Computed values

Formula & Space group & Functional & Result \\
\hline
tetragonal bilayer Ruddlesden–Popper La-327 & - & r2SCAN+U & elastic tensor component C$_{11}$ 309 GPa; elastic tensor component C$_{12}$ 81.7 GPa; elastic tensor component C$_{13}$ 128 GPa; elastic tensor component C$_{33}$ 267 GPa; elastic tensor component C$_{44}$ 82.5 GPa; elastic tensor component C$_{66}$ 73.5 GPa \\
Li$_{5}$AuO$_{4}$ & C2/m & r²SCAN & elastic tensor component C$_{11}$ 132 GPa; elastic tensor component C$_{12}$ 54.3 GPa; elastic tensor component C$_{13}$ 59.4 GPa; elastic tensor component C$_{22}$ 171 GPa; elastic tensor component C$_{23}$ 56.9 GPa; elastic tensor component C$_{33}$ 150 GPa \\